HSE predicts that AlCaCuZn (R3m) (remark: doubtful: it includes the strain energy of another functional's geometry) has a formation energy per atom of -0.24 eV/atom. GGA-PBEsol gives SrRuFeGe2 (I-4m2) a formation energy per atom of -0.39 eV/atom. HSE predicts that MoV (Fd-3m) (remark: doubtful: it includes the strain energy of another functional's geometry) has a formation energy per atom of -0.11 eV/atom. GGA-PBEsol predicts that AgAuS<sub>6</sub>Ta<sub>2</sub> (C2/m) has a formation energy per atom of -0.72 eV/atom.